Simulation summary

Formula	Symmetry	Case	Functional	Remark	Result
rhombohedral ordered Sn₀.₂Ge₀.₈S₀.₄Se₀.₆	R3m	(112̄0) facet, 5.9 Å film	HISS	doubtful: the cells may differ in a second way, such as a distortion that only some of them made, so their differences needn't come from the stated change	theoretical Eg^dir 1.073 eV
Ti5NbC2N4	P3m1	neutral Ti vacancy (site 4 of 5), 48-atom cell, from the pure elements	PET-OMat-S (machine-learned potential)	-	E_f 3.50 eV
orthorhombic potassium calcium trichloride (KCaCl₃)	Cmcm	neutral Ca vacancy, 30-atom cell	HSE06 hybrid DFT	doubtful: the cell, or its vacuum, may be too small for this result	theoretical largest spacing between adjacent energy levels near the Fermi level 4.636 eV; theoretical gap between the highest occupied and lowest unoccupied levels 1.681 eV; maximum local spin moment 0.389 μB
tetragonal Ge2 Ta1 Zr2	P4/mbm	-	DFT (PBEsol)	-	density of electronic states g(E) within roughly 0.4 eV on either side of the Fermi level 0.482 states/eV per atom
SrAgZn2In	Imm2	(100) surface, 4.3 Å film	DFT (PBEsol)	-	γ_surf 0.82 J/m^2
Hg2Zn2STe3	Cm	Sb substituting for Zn (next to 4 Te), 1 in 8	MACE-MPA-0 (machine-learned potential)	-	energy of substitution 2.01 eV
tetragonal C4 Nb1 Zr4	I4/m	Ti substitutional on Zr, 1 in 16	MACE-MPA-0 (machine-learned potential)	-	energy of substitution 0.34 eV
trigonal Au1 In2 La3 Mg3	P31m	neutral In vacancy, 27-atom cell, from the pure elements	TM	doubtful: it includes the strain energy of another functional's geometry	E_f 1.96 eV
monoclinic As3 Sr2 Zn2	C2/m	Cd substitutional on Zn (site 1 of 2), 1 in 12	r2SCAN+D4	-	energy of substitution 0.18 eV
monoclinic Mo1 Se3 Sn1 Te1	Pm	sheet, 2 layers	MVS	-	density of electronic states g(E) within roughly 0.2 eV on either side of the Fermi level 0.403 states/eV per atom
tetragonal Be2 Ca1 N2	I4/mcm	(100) facet, 11.1 Å film	r2SCAN meta-GGA	-	ionization potential (IP) 5.35 eV
hexagonal ordered Cs₀.₅Rb₀.₅LaO₂	P6̄m2	(112̄0) facet, 7.4 Å film	DFT (PBEsol)	-	theoretical Eg^dir 1.871 eV
hexagonal Au3 Ca2 Zn6	P6̄2m	(101̄0) facet, 13.2 Å film	r2SCAN meta-GGA	doubtful	density of electronic states g(E) within roughly 0.2 eV on either side of the Fermi level 0.355 states/eV per atom
rhombohedral Cu1 In4 Pd2	R3̄m	(101̄1) facet, 3.6 Å film	r2SCAN meta-GGA	doubtful	density of electronic states g(E) within roughly 0.2 eV on either side of the Fermi level 0.478 states/eV per atom
CuPtBiS3	P212121	(001) surface, 6.2 Å film	HISS	-	theoretical VBM–CBM gap 1.69 eV
trigonal ordered Cd₀.₅Hg₀.₅Te	P3m1	-	BEEF-vdW	-	theoretical gap between the highest occupied and lowest unoccupied levels 0.000 eV
monoclinic cobaltic chloride (CoCl₃)	C2/m	-	HISS	-	theoretical Eg^dir 4.047 eV
tetragonal B2 Hf3 Ir5	P4/mbm	Co substitutional on Ir (4-fold site), 1 in 20	DFT (PBEsol)	-	energy of substitution -0.09 eV
YScAl2N4	P2/m	neutral Y vacancy, 32-atom cell, from the pure elements	r2SCAN meta-GGA	-	E_f 8.19 eV
triclinic Bi1 Sb1 Sc2 Te6	P1	-	HSE06+D3(BJ)	-	theoretical largest spacing between adjacent energy levels near the Fermi level 1.061 eV; theoretical gap between the highest occupied and lowest unoccupied levels 1.061 eV
tetragonal Ca4 Sr3 Zn1	P4/mmm	(110) facet, 11.0 Å film	DFT (PBEsol)	-	WF 2.68 eV
Nb8Mn3Fe5	Pm-3m	-	SCAN	-	density of electronic states g(E) within roughly 0.4 eV on either side of the Fermi level 0.680 states/eV per atom; spin polarisation near the Fermi level 35.11 %; maximum local spin moment 1.864 μB
Mg2Zn3Al2	C2/m	(110) surface, 11.1 Å film	HSE06 hybrid DFT	-	density of electronic states g(E) within roughly 0.2 eV on either side of the Fermi level 0.301 states/eV per atom
Th3NpO4Se4	I4mm	-	DFT (PBEsol)	-	maximum local spin moment 3.185 μB; NpOSe–ThOSe mixing energy (P4/nmm endmembers as reference) 36.59 meV atom⁻¹
monoclinic Ag4 As1 Sb3 Se4	Pm	-	r2SCAN meta-GGA	-	formation energy per atom -0.12 eV atom⁻¹
orthorhombic Co1 I1 Te1	Pmmn	-	r2SCAN+rVV10	-	density of electronic states g(E) within roughly 0.4 eV on either side of the Fermi level 0.381 states/eV per atom
Mg2Pt3Ga2	R-3m	neutral Ga interstitial, 28-atom cell	r2SCAN meta-GGA	-	maximum displacement of a host atom from its unrelaxed position 0.213 Å
MoCoGa	I4mm	-	DFT (PBEsol)	-	net magnetic moment μ 0.08 μB per atom
tetragonal Cu1 Mo2 Ru1	P4mm	(110) facet, 4.5 Å film	HSE06 hybrid DFT	doubtful	density of electronic states g(E) within roughly 0.2 eV on either side of the Fermi level 0.589 states/eV per atom
orthorhombic As2 Ca2 Cd1	Cmc2₁	neutral As vacancy (8-fold site), 30-atom cell	r2SCAN+D3(BJ)	-	total spin moment ms of the cell 1 μB; maximum local spin moment 0.087 μB
trigonal barium silicide	P3̄m1	neutral C interstitial, 27-atom cell, Si-rich	PET-OMat-S (machine-learned potential)	-	E_f 2.27 eV
tetragonal Cu4 Ni4 Pt1	I4/mmm	(100) facet, 7.6 Å film	HSE03	-	theoretical VBM–CBM gap 0.00 eV